| Crystal | Space group | System | Functional | Remark | Result |
|---|---|---|---|---|---|
| TiVO4 | Cmmm | (010) surface, 12.9 Å film | r2SCAN | doubtful: it includes the strain energy of another functional's geometry | surface energy 0.36 J m-2 |
| ordered SnSi1.5Ge0.5C2 | P3m1 | - | revPBE | - | average DOS within approximately ±0.2 eV of the Fermi level 0.104 states/eV per atom |
| CdZnS2 | R3m | - | HSE06 | - | calculated minimum direct energy gap 2.486 eV |
| SiGe5N8 | I-4 | - | PBE | - | calculated widest band gap in the vicinity of the Fermi level 1.987 eV; calculated E_LUMO − E_HOMO 1.987 eV |
| L12 Au3Pd | Pm-3m | (111) face, 7.0 Å film | PBEsol | - | calculated bandgap 0.00 eV |
| Ti2CSi | P21/m | - | PET-OMAD-S (machine-learned potential) | - | heat of formation -0.80 eV/atom |
| FeB4 | - | (010) film, about 8 Å thick | PBE | doubtful | average DOS within approximately ±0.2 eV of the Fermi level 0.365 states/eV per atom |
| Ti2NbVO8 | C222 | - | PBEsol | - | ρ 4.376 g/cm3; mean distance to the closest neighbouring atom 1.943 Å; unit-cell parameter a 5.404 Å; b-axis lattice constant 9.549 Å; c-axis length 5.406 Å; average distance from V to its 6 nearest neighbors 1.959 Å |